First-principles data

Oxygen at the selenium position (O_Se) in In2Se3 (Imm2, No. 44) (site 4d at 0 0.35 0.21) was studied in r2SCAN+rVV10 with HSE06 band edges, where its transition level above valence band (+1/0) equals 0.18 eV and its transition level below conduction band (+1/0) equals 0.95 eV. O vacancy in Lu2O2(O2) (C2/m) (site 4i at 0.4 0 0.55) was studied in r2SCAN with HSE06 band edges, where its transition level above valence band (0/-1) equals 2.77 eV, its transition level below conduction band (0/-1) equals 3.16 eV, its transition level above valence band (-1/-2) equals 3.08 eV, its transition level below conduction band (-1/-2) equals 2.84 eV, its transition level above valence band (-2/-3) equals 3.35 eV and its transition level below conduction band (-2/-3) equals 2.58 eV.